DFT results

| formula | case | method | remark | infrared intensity (per cell, field normal to the surface) [km/mol] |
|---|---|---|---|---|
| α-cristobalite SiO2(101) with 4.9 single silanols per nm² | band of the O-H stretch of weakly hydrogen-bonded OH bonded to Si (the higher in wavenumber of 2 such; 2 modes per cell) at the reacting site before the step Hf-O-H* + HfCl4 → Hf-O-HfCl3* + HCl (earlier: HfCl4 binds at O-H and loses Cl as HCl, then H2O replaces the grafted group's Cl with OH, releasing HCl (three times)), 1.6 nm² cell | DFT-PBEsol | not checked against measurements | 13 |